We ran PBE0-D3(BJ) on the gas-phase reaction Ti(OMe)4(C2H4) → Ti(OMe)4 + C2H4 (remark: a ligand is only loosely held) and found that its shortest Ti-C distance to the leaving ligand in the reactant is 3.994 angstrom, its d_max(Ti-C) to the leaving ligand in the reactant is 4.063 angstrom, its total bond order to the leaving ligand (Wiberg-Mayer analysis) is 0.00, its total Bader charge of the departing ligand in the reactant complex is 0.00 e and its vertical electronic dissociation energy (unrelaxed fragments) is 17 kJ mol⁻¹. We ran PBE0-D3(BJ)/SMD//B3LYP-D4 on the cleavage of the Si–Si bond in the Si cluster model SiH(SiH₃)₂-SiH₃ by aqueous OH⁻ (associative attack at 1 molar etchant, with 3 more water molecules included explicitly) (remark: this method missed its lab check; the change with temperature is unreliable) and found that its log10 of the Eyring rate constant per bond (s⁻¹) at 80 °C and 1 M etchant is 1.2. When vacancy-compensated Al-doped HfO₂ (monoclinic, P21/c) with 6.25% Al on cation sites and 1.56% vacancies on O sites (on a (111) polar-phase template at -2% epitaxial strain, in its own energetically favored orientation, one Hf₃₀Al₂O₆₃ quasirandom configuration) is calculated with DFT-PBEsol (remark: not checked against measurements; the monoclinic phase is strongly distorted), the tr(ε^S)/3 (static, relative) is 20.8, the static permittivity normal to the film at fixed strain, with its long axis at about 55° to the film's normal, its twofold axis at about 55° to the film's normal and the normal within its acute angle is 19.6, the mean high-frequency relative permittivity is 4.84, the smallest principal component of the clamped static dielectric tensor is 15.1, the intermediate principal low-frequency dielectric constant at constant strain, ionic plus electronic is 20.5 and the largest principal static dielectric constant at fixed strain is 26.8. When cobalt disilicide [#225] (cubic fluorite phase, [110] tensile loading, zero lateral and shear stresses) is calculated with DFT (r2SCAN) (remark: past the first instability in r2SCAN), the transverse strain perpendicular to the loading direction and to [001] at 15% tensile strain is -0.6 %, the transverse strain perpendicular to the loading direction and to [001] at 16.2% tensile strain is -1.0 %, the transverse strain perpendicular to the loading direction and to [001] at 16.9% tensile strain is -2.6 %, the transverse strain perpendicular to the loading direction and to [001] at 17.2% tensile strain is -3.2 % and the transverse strain perpendicular to the loading direction and to [001] at 17.5% tensile strain is -11.2 %. When molybdenum hemicarbide [#60] is calculated with RPBE on rescaled r²SCAN geometries, the formation enthalpy is -0.18 eV per atom. In experiments on it, the formation enthalpy is -52.3 kJ/mol (orthorhombic, 298 K). We ran transition-state theory on rev-vdW-DF2//r²SCAN+rVV10 (no better than guessing on published processes) on the initial uptake of MoCl5 after the inhibitor aniline (100 Pa; a layer with a one-molecule gap in each cell wherever it stays) on Mo(110) (clean) vs. a-Ta₂O₅ (4.7 OH nm⁻²) (p_precursor = 10 Pa) (remark: this method missed its lab check on sticking probabilities; first steps on ideal surfaces, not a film's selectivity; one patch of a glass that a learned potential made; the limits are for a further step that takes 1 s or no time; the slab has a lower form; this approach missed its lab check on selectivity; uptake on Mo(110) may be too high; uptake on Ta2O5 may be too low) and found that its lower bound on the base-10 logarithm of the uptake rate on Mo(110) relative to Ta₂O₅ at 250 °C is 4.4 and its upper bound on log10 of the uptake-rate ratio, Mo(110) to Ta₂O₅, at 250 °C is 5.5. When breakdown of CCHCH(C)O already adsorbed on ruthenium (0001) into CCHCHO* and adsorbed C is calculated with RPBE//rev-vdW-DF2, the transition-state energy relative to the adsorbed reactant is 0.65 eV. When the intrinsic stacking fault on (111) in a random zinc-blende GaAs0.917Bi0.083 alloy (without segregation) is calculated with DFT (r2SCAN) (remark: this method missed its lab check), the fault energy γ is 51.8 mJ/m².